Task: estimate the DFT-r2SCAN result for MnPdHg (P21/m).
Answer: total magnetic moment per atom 0.00 μB/atom

Q: What does HSEsol give for Pb31Se32S (C2/m)?
A: The ρ is 8.25 g cm⁻³ and the formation energy with respect to competing phases is 33 meV per atom.

Task: estimate the DFT-r2SCAN result for a (101)-oriented surface of NaCuSnTeSe (Pnma, no. 62).
Answer: surface formation energy 0.18 J m⁻²

Q: What does DFT-r2SCAN give for nickel(II) telluride (R3m, no. 160)?
A: The shear modulus is 47 GPa and the tensile modulus is 120 GPa.

Task: estimate the DFT-r2SCAN result for Ta6Au7C4 (R3m, no. 160).
Answer: total magnetic moment per atom 0.00 μB/atom

Task: estimate the DFT-r2SCAN result for ordered W4Cd0.5Zn0.5 (C2/m, no. 12).
Answer: calculated VBM–CBM gap 0.00 eV

Q: What does r2SCAN+rVV10 give for a (103)-oriented surface of YBi2O6 (I4/mmm, no. 139)?
A: The work function Φ is 6.36 eV.

Task: estimate the r2SCAN+rVV10 result for CsScO2 (P21/m, no. 11).
Answer: ρ 5.23 g cm⁻³ and crystal binding energy relative to isolated atoms 5.58 eV/atom

Task: estimate the optB86b-vdW result for GeSe (Cc).
Answer: total magnetic moment per atom 0.00 μB/atom

Task: estimate the DFT-r2SCAN result for the (111) surface of ScGa3Al2 (P-4m2).
Answer: work function Φ 4.05 eV

Task: estimate the DFT-PBEsol result for Pt4HgCdB2 (I-42m).
Answer: E_f -0.17 eV/atom

Q: What does DFT-HSE06 give for LiMg2AlTeSe3 (Pmn21)?
A: The calculated min. direct gap is 3.65 eV.

Q: What does DFT-r2SCAN give for Ba35PtO36 (Amm2)?
A: The incompressibility is 72 GPa.

Task: estimate the r2SCAN+U result for MoTeO6 (P21/c, no. 14).
Answer: ρ 5.50 g cm⁻³ and formation energy with respect to competing phases 24 meV per atom

Q: What does DFT-HSE06 give for gadolinium pyrosilicate (C2/m, no. 12)?
A: The calculated min. direct gap is 6.39 eV.

Task: estimate the r2SCAN, from the Fermi surface result for B2 HfCo (Pm-3m).
Answer: ⟨ħω_p⟩ 4.70 eV

Task: estimate the PET-MAD, on structures that it relaxed and DFT didn't result for a (001)-oriented surface of Ca2MgRh2 (Immm, no. 71) (remark: on (001), next to Ca and Rh).
Answer: Ea(H2(g) dissociative adsorption, MLIP//MLIP) 0.11 eV, energy of the H2 dissociation transition state, optimised and evaluated with a machine-learned interatomic potential 0.11 eV and MLIP energy of adjacent coadsorbed H2 fragments (MLIP-relaxed structures) -1.13 eV

Task: estimate the DFT-r2SCAN result for Ru2Pt (R-3m, no. 166).
Answer: ρ 15.59 g cm⁻³, formation energy with respect to competing phases 26 meV per atom, crystal binding energy relative to isolated atoms 6.09 eV/atom and N(EF) 1.15 per eV per atom

Task: estimate the DFT-r2SCAN result for a (211)-oriented surface of SrNdAlGeO6 (P42/m, no. 84).
Answer: surface formation energy 1.50 J m⁻²

Q: What does r2SCAN+D4 give for Sb9Te4 (R-3m, no. 166)?
A: The shear modulus is 11 GPa and the tensile modulus is 29 GPa.

Task: estimate the DFT-r2SCAN result for SrCa2CdS4 (Cmmm, no. 65).
Answer: shear modulus 35 GPa and tensile modulus 88 GPa

Q: What does r2SCAN+rVV10 give for Li3Mg2Al7Sb4Te8 (P1, no. 1)?
A: The incompressibility is 39 GPa.

Task: estimate the r2SCAN+U result for GaCrO4 (Cmcm, no. 63).
Answer: incompressibility 107 GPa

Q: What does DFT-r2SCAN give for Ba7LaMnNb15O48 (P1, no. 1)?
A: The mean atomic volume is 13.8 Å^3/atom.